Calculations on free carriers (electrons) in gamma-TeO2 with HSE06 + spin-orbit coupling yield a highest power factor normalised by the relaxation time at 300 K of 8.3 ×10¹⁰ W/(m K² s), a highest power factor normalised by the relaxation time at 600 K of 23 ×10¹⁰ W/(m K² s) and a highest power factor normalised by the relaxation time at 900 K of 36 ×10¹⁰ W/(m K² s).